Simulation summary

At the r2SCAN level, Cs2CaPb2Te4 (C2/m) shows an average distance from the Pb site to its 4 nearest neighbors of 3.150 Å.